When GaIn$_{6}$N$_{8}$Sc (No. 156) is calculated with PET-OMAD-S (machine-learned potential) (remark: without LO-TO splitting), the highest phonon wavenumber at q = 0 (without LO–TO splitting) is 629 cm⁻¹.